Compound	Symmetry	Case	Functional	Remark	Solution energy (against bulk Sb and diamond) [eV]
TiC	#225	substitutional antimony impurity at the carbon site	optB86b-vdW on r2SCAN geometries	not checked against measurements	6.41